When C6H12N4OS [P-1] is calculated with r2SCAN+rVV10, the average Bader charge of C is 0.40 e, the average Bader charge of H is 0.17 e, the average Bader charge of O is -0.78 e, the average Bader charge of N is -0.89 e and the average Bader charge of S is -0.09 e. We ran r²SCAN on Ag2Au8Sn [C2/m] and found that its average Bader charge of Ag is 0.26 e, its average Bader charge of Au is -0.18 e and its average Bader charge of Sn is 0.89 e. When CuMg14NiO16 [Pmmm] is calculated with r2SCAN+U, the average Bader charge of Cu is 1.16 e, the average Bader charge of Mg is 1.74 e, the average Bader charge of Ni is 1.25 e and the average Bader charge of O is -1.68 e. We ran r2SCAN+rVV10 on C8H16HgMnN12S8 [I-4] and found that its average Bader charge of Hg is 0.62 e, its average Bader charge of Mn is 1.55 e, its average Bader charge of C is 0.79 e, its average Bader charge of N is -1.37 e, its average Bader charge of H is 0.47 e and its average Bader charge of S is 0.04 e. When Ba2BiGdO6 [C2/m] is calculated with r²SCAN, the average Bader charge of Ba is 1.59 e, the average Bader charge of Gd is 2.13 e, the average Bader charge of Bi is 2.59 e and the average Bader charge of O is -1.32 e. When CoPt2Zn [P4/mmm] is calculated with r²SCAN, the average Bader charge of Co is 0.64 e, the average Bader charge of Pt is -0.63 e and the average Bader charge of Zn is 0.63 e. We ran r²SCAN on Sc2Cu5Al5 [Pmmm] and found that its average Bader charge of Sc is 1.59 e, its average Bader charge of Cu is -1.61 e and its average Bader charge of Al is 0.97 e. We ran r2SCAN+rVV10 on Hg2PBrCl [C2/m] and found that its average Bader charge of Hg is 0.55 e, its average Bader charge of P is -0.02 e, its average Bader charge of Br is -0.53 e and its average Bader charge of Cl is -0.55 e. We ran r2SCAN+U on Mg6ZnVO8 [P4/mmm] and found that its average Bader charge of Mg is 1.75 e, its average Bader charge of Zn is 1.31 e, its average Bader charge of V is 1.45 e and its average Bader charge of O is -1.65 e. When Ba5Ga5Si [P-6m2] is calculated with r²SCAN, the average Bader charge of Ba is 1.09 e, the average Bader charge of Ga is -0.66 e and the average Bader charge of Si is -2.17 e. When Ca3In3Mg [C2/m] is calculated with r²SCAN, the average Bader charge of Ca is 1.35 e, the average Bader charge of Mg is 1.22 e and the average Bader charge of In is -1.76 e. We ran r2SCAN+U on Cu3H2Mo2O10 [P-1] and found that its average Bader charge of Cu is 1.33 e, its average Bader charge of Mo is 2.77 e, its average Bader charge of O is -1.07 e and its average Bader charge of H is 0.62 e. When C9H3N3 [C2/c] is calculated with r2SCAN+rVV10, the average Bader charge of C is 0.31 e, the average Bader charge of H is 0.29 e and the average Bader charge of N is -1.22 e. We ran r2SCAN+rVV10 on K2MnS3 [Cmcm] and found that its average Bader charge of K is 0.82 e, its average Bader charge of Mn is 1.27 e and its average Bader charge of S is -0.97 e. When GeNiTa4 [I422] is calculated with r²SCAN, the average Bader charge of Ta is 0.67 e, the average Bader charge of Ni is -1.32 e and the average Bader charge of Ge is -1.35 e. We ran r2SCAN+rVV10 on AgSbSe3Sn [P2_1/m] and found that its average Bader charge of Ag is 0.24 e, its average Bader charge of Sn is 0.93 e, its average Bader charge of Sb is 0.99 e and its average Bader charge of Se is -0.72 e. We ran r²SCAN on TiRhAu2 [P4/nmm] and found that its average Bader charge of Ti is 1.56 e, its average Bader charge of Rh is -0.58 e and its average Bader charge of Au is -0.49 e. When In2Pd [I4/mcm] is calculated with r²SCAN, the average Bader charge of Pd is -0.72 e and the average Bader charge of In is 0.36 e. We ran r2SCAN+rVV10 on Co2SnTa4Se12 [C2/m] and found that its average Bader charge of Co is 0.23 e, its average Bader charge of Sn is 0.73 e, its average Bader charge of Ta is 1.74 e and its average Bader charge of Se is -0.68 e. We ran r2SCAN+U on HfNiO6Pt [P4_2nm] and found that its average Bader charge of Ni is 1.45 e, its average Bader charge of Pt is 1.99 e, its average Bader charge of Hf is 2.74 e and its average Bader charge of O is -1.03 e. When Cl10Hg3Rb4 [I4/mmm] is calculated with r2SCAN+rVV10, the average Bader charge of Rb is 0.89 e, the average Bader charge of Hg is 0.95 e and the average Bader charge of Cl is -0.64 e. We ran r2SCAN+rVV10 on Br6CsIn3Tl2 [C2/m] and found that its average Bader charge of Cs is 0.81 e, its average Bader charge of Tl is 0.67 e, its average Bader charge of In is 0.71 e and its average Bader charge of Br is -0.71 e. We ran r2SCAN+rVV10 on I2O6Pb [Pbcn] and found that its average Bader charge of Pb is 1.52 e, its average Bader charge of I is 2.72 e and its average Bader charge of O is -1.16 e. We ran r²SCAN on Zr2AgAl3 [R-3m] and found that its average Bader charge of Zr is 1.07 e, its average Bader charge of Ag is -2.05 e and its average Bader charge of Al is -0.03 e.